| crystal | symmetry | method | mean electron effective mass [electron masses] |
|---|---|---|---|
| Mg2Be3Se4Te | Imm2 | DFT (r2SCAN) | 0.42 |